| Compound | Symmetry | Case | Theory | Result |
|---|---|---|---|---|
| trigonal Mo2 W1 | No. 164 | (0001)-plane biaxial strain: +1.2% | DFT (LDA) | density of states within about 0.2 eV of the Fermi level 0.590 states/eV per atom; mean Fermi velocity 7.197 10⁵ m/s |
| trigonal Cr1 Mo2 | No. 164 | - | DFT-PBE | density of states within about 0.2 eV of the Fermi level 1.002 states/eV per atom |
| hexagonal Ge1 Pt4 Si1 | No. 187 | - | DFT-PBE | density of states within about 0.2 eV of the Fermi level 0.455 states/eV per atom |
| orthorhombic C2 W1 Zr1 | No. 25 | - | DFT-r2SCAN | density of states within about 0.2 eV of the Fermi level 0.702 states/eV per atom; mean Fermi velocity 3.085 10⁵ m/s |